Simulation summary

r²SCAN+SOC gives a neutral missing C atom (VC) (next to 6 Hf) in TiHf$_2$NbC$_4$ [R3m] (supercell size: 32 atoms) a near-Fermi-level density of states (DOS, window half-width ≈ 0.4 eV) of 0.228 states/eV per atom.

GGA-PBEsol gives a slab model of the (100) surface of SrMg$_2$Ir$_2$ (ca. 11 Å thick, in the ordered crystal's own setting, outermost Ir sites occupied by Co) a calculated band gap of 0.00 eV.

MACE-MPA-0 (machine-learned potential) predicts that a neutral N interstitial defect (N$_{\mathrm{i}}$) in MgPd$_3$Au$_{12}$ [P4/mmm] (32-atom supercell, elemental reference states) has an E$_f$ of 2.67 eV.

vdW-DF-cx predicts that Sc$_3$RhAl$_3$Si$_2$(10-10) [P-62m] (slab thickness = 11.4 Å) has a work function Φ of 3.08 eV.

r²SCAN gives CoPdAs$_6$(1 1 0) [C2/m] (slab thickness = 8.9 Å) a work function Φ of 4.85 eV.

vdW-DF-cx gives Hf$_2$TaS$_4$Se$_2$ [C2/m] a near-Fermi-level density of states (DOS, window half-width ≈ 0.2 eV) of 0.338 states/eV per atom.

HSE gives Si substituting for Bi (SiBi) in YBiO$_3$ [R3c] (sublattice concentration 1/6) an energy of substitution of -1.04 eV.

GGA-PBEsol predicts that Mo substituting for Bi (MoBi) (site 1 of 2) in La$_8$SnBi$_4$Te$_3$ [R-3m] (sublattice concentration 1/8) has an energy of substitution of 5.37 eV.